Within r2SCAN+rVV10, AsTe (I4/mmm, tetragonal) is found to have a theoretical SOC-corrected band gap of 0.00 eV.
Within r2SCAN+rVV10, CsLiPaTe3 (cesium lithium protactinium telluride) (P21/m, monoclinic) is found to have a centroid of the occupied Te 5s PDOS (E_VBM = 0) of -10.73 eV, an occupation n_5p per Te atom of 4.6 and a centroid of the occupied Te 5p PDOS (E_VBM = 0) of -2.24 eV.
Within r²SCAN, HfCuZn intermetallic (Immm, orthorhombic) is found to have an interband contribution to ε2 at 0.5 eV of 28, an interband contribution to ε2 at 0.75 eV of 20, an interband contribution to ε2 at 1 eV of 23, an interband contribution to ε2 at 1.25 eV of 24, an interband contribution to ε2 at 1.5 eV of 22 and an interband contribution to ε2 at 2 eV of 22.
ice XI (H2O) was studied in r2SCAN+rVV10, where its C44 equals 5.0 GPa, its C55 equals 4.3 GPa and its C66 equals 5.0 GPa.
Within r²SCAN, Zr5Pb3Si (zirconium lead silicide) (P63/mcm, hexagonal) is found to have an average QTAIM atomic volume of Zr of 17.0 Å3, an average QTAIM atomic volume of Pb of 30.4 Å3 and an average QTAIM atomic volume of Si of 21.9 Å3.
Within r2SCAN+U, CdFe(SO4)2 (C2/m, monoclinic) is found to have a m*_DOS (electrons) of 0.55 m0, a Nc at 300 K of 1e+19 cm⁻³, a gap to the next-higher conduction band in the same spin channel of 0.51 eV, a density of states effective mass of holes of 24 m0, an effective density of states at the valence band edge at 300 K of 2.9e+21 cm⁻³ and an energy offset ΔE to the next same-spin valence band of 0.98 eV.
Within r²SCAN, ZrPdPtAu intermetallic (I-4m2, tetragonal) is found to have an average Zr Bader charge of 1.87 e, an average Pd Bader charge of -0.39 e, an average Pt Bader charge of -0.86 e and an average Au Bader charge of -0.62 e.
Mg5Pd4Sn intermetallic (P4/mmm, tetragonal) was studied in r²SCAN, where its average Mg Bader charge equals 1.57 e, its average Pd Bader charge equals -1.71 e and its average Sn Bader charge equals -1.01 e.
Within r²SCAN, WPd12Sn3 intermetallic (P4/mmm, tetragonal) is found to have an average QTAIM atomic volume of W of 14.2 Å3, an average QTAIM atomic volume of Pd of 15.9 Å3 and an average QTAIM atomic volume of Sn of 15.7 Å3.
Co5NiPt6 intermetallic (Immm, orthorhombic) was studied in r²SCAN, where its enthalpy of formation equals -0.1 eV/atom.
Within HSE06, C15H15Cl5Cu5N3S3 (Cm) is found to have a theoretical energy gap of 2.6 eV.
Sc5Mg2Rh2Pd intermetallic (P4/mbm, tetragonal) was studied in r²SCAN, where its average volume per atom equals 21 Å³ per atom.
La4GeBiS2 (P2/m) was studied in r2SCAN+rVV10, where its average La Bader charge equals 1.59 e, its average Ge Bader charge equals -1.86 e, its average Bi Bader charge equals -1.54 e and its average S Bader charge equals -1.48 e.
Within HSE06, SrTaS3 (Pnma) is found to have a theoretical energy gap of 0.0 eV.
Within r2SCAN+rVV10, C8H9NS (P21/c, monoclinic) is found to have a ΔE_hull of 137 meV atom⁻¹, an E_coh of 4.83 eV/atom and a ρ of 1.38 g/cm^3.
Within r²SCAN, Li4PtRhO6 (lithium platinum rhodium oxide) (C2, monoclinic) is found to have a first-neighbor distance r(Rh–O) of 1.97 angstrom, a first-neighbor distance r(Pt–O) of 2.01 angstrom and a first-neighbor distance r(Li–O) of 2.05 angstrom.
Within r²SCAN, Nb3Be3Ga2 intermetallic (Cmcm, orthorhombic) is found to have an interband contribution to ε2 at 0.5 eV of 54, an interband contribution to ε2 at 0.75 eV of 40, an interband contribution to ε2 at 1 eV of 37, an interband contribution to ε2 at 1.25 eV of 30, an interband contribution to ε2 at 1.5 eV of 25 and an interband contribution to ε2 at 2 eV of 19.
La3Au3Bi4 (I-43d) was studied in r2SCAN+rVV10, where its occupation n_5d per La atom equals 2.1, its centroid of the occupied La 5d PDOS (E_VBM = 0) equals -2.31 eV, its occupation n_4f per La atom equals 0.2, its centroid of the occupied La 4f PDOS (E_VBM = 0) equals -1.61 eV, its occupation n_5d per Au atom equals 9.6 and its centroid of the occupied Au 5d PDOS (E_VBM = 0) equals -4.80 eV.
Within HSE06, BiInO3 (bismuth indium oxide) (Pnma, orthorhombic) is found to have a theoretical energy gap of 3.7 eV.
Within r2SCAN+U, Na5V7O14 (sodium vanadium oxide) (P1, triclinic) is found to have a first-neighbor distance r(V–O) of 1.85 angstrom and a first-neighbor distance r(Na–O) of 2.32 angstrom.
VFe6Co intermetallic (P4/mmm, tetragonal) was studied in r²SCAN, where its 3d-projected local density of states at the Fermi level per eV per vanadium atom equals 0.46, its 3d-projected local density of states at the Fermi level per eV per iron atom equals 0.26 and its 3d-projected local density of states at the Fermi level per eV per cobalt atom equals 0.23.
Within r2SCAN+rVV10, C2H10Cl4CuN2 (P21/c, monoclinic) is found to have an occupation n_2p per C atom of 2.9, a centroid of the occupied C 2p PDOS (E_VBM = 0) of -6.12 eV, an occupation n_3p per Cl atom of 5.6 and a centroid of the occupied Cl 3p PDOS (E_VBM = 0) of -2.23 eV.
Within r²SCAN, coesite (SiO2) is found to have an occupation n_3p per Si atom of 0.9, a centroid of the occupied Si 3p PDOS (E_VBM = 0) of -4.76 eV, an occupation n_2p per O atom of 5.2 and a centroid of the occupied O 2p PDOS (E_VBM = 0) of -2.82 eV.
Within r2SCAN+U, Li3Ni3IO8 (R-3m, rhombohedral) is found to have an enthalpy of formation of -1.3 eV/atom.